DFT results

Formula & Space group & System & Functional & Remark & Result \\
\hline
BaCaSb & P4/nmm & - & LDA & doubtful: it includes the strain energy of another functional's geometry & enthalpy of formation -0.9 eV per atom \\
ordered Zr₀.₇₅Ti₀.₂₅O₂ & P4̄3m & substitutional bismuth on the titanium site, 1 in 4 & HSE12 & - & calculated largest eigenvalue gap in the neighborhood of the Fermi level 2.194 eV; calculated energy of the lowest unoccupied state relative to the highest occupied state 1.705 eV; net spin magnetic moment per cell 1 μ_B; largest atomic spin magnetic moment 0.174 μ_B \\